Computed values

r²SCAN gives MgGa2Se2Te2 (P1) an elastic Debye temperature of 214.1 K.
GGA-PBEsol gives TaRh$_2$Al (No. 123) an elastic Debye temperature of 427.9 K.
PET-OMAD-S+D3(BJ) (machine-learned potential) predicts that MgLi$_2$SiSTe$_3$ (No. 8) has an elastic Debye temperature of 190.6 K.
GGA-PBEsol gives VMoAs$_4$ (No. 8) an elastic Debye temperature of 455.6 K.
r²SCAN predicts that ditantalum carbide (Ta$_2$C) (No. 62) has an elastic Debye temperature of 450.6 K.
GGA-PBEsol predicts that Y2Fe2Ga (P2/m) has an elastic Debye temperature of 316.2 K.
GGA-PBEsol predicts that ZnAlAsSe (No. 160) has an elastic Debye temperature of 322.9 K.
SevenNet-l3i5 (machine-learned potential) predicts that Th$_2$PAsO (No. 10) has an elastic Debye temperature of 218.2 K.
GAM gives Be2Ge2PAs3 (C2) an elastic Debye temperature of 431.6 K.
GGA-PBEsol predicts that Cs$_3$H$_2$F (No. 139) has an elastic Debye temperature of 157.3 K.
PET-MAD-S 1.6 (machine-learned potential) gives Cd$_5$STe$_3$Se (No. 8) an elastic Debye temperature of 214.5 K.
GGA-PBEsol predicts that Cu$_2$ZnCl$_4$ (No. 121) has an elastic Debye temperature of 197.6 K.
PET-OMAD-S (machine-learned potential) gives Sr$_4$Al$_3$Ga$_3$ (No. 38) an elastic Debye temperature of 268.4 K.
GGA-PBEsol gives Ti$_3$Se (No. 63) an elastic Debye temperature of 440.0 K.
AM05 predicts that SrLa$_2$ (No. 139) has an elastic Debye temperature of 151.4 K.
EAM (force field) predicts that Cu$_3$NiAl$_6$ (No. 38) (remark: doubtful: it relaxed to a cell whose proportions differ from the given one's by over 8%) has an elastic Debye temperature of 380.3 K.
GGA-PBEsol gives K$_2$LaBiSe$_4$ (No. 10) an elastic Debye temperature of 211.5 K.
PET-OMAD-S (machine-learned potential) gives Sn6Se4S (C2) an elastic Debye temperature of 154.7 K.
PET-OMat-S (machine-learned potential) predicts that Ta3V3Nb (R-3) has an elastic Debye temperature of 188.4 K.
HSE predicts that InAl$_3$P$_3$As (No. 6) has an elastic Debye temperature of 425.1 K.
MACE-MPA-0 (machine-learned potential) predicts that Ag$_2$Al$_2$STe$_3$ (No. 5) has an elastic Debye temperature of 184.1 K.
GGA-PBEsol predicts that NbSn$_2$ (No. 70) has an elastic Debye temperature of 296.9 K.
PET-OMat-S (machine-learned potential) predicts that InAl$_2$AsSb$_2$ (No. 44) has an elastic Debye temperature of 260.4 K.
PET-MAD-S 1.6 (machine-learned potential) predicts that Ge$_{11}$C (No. 5) has an elastic Debye temperature of 337.8 K.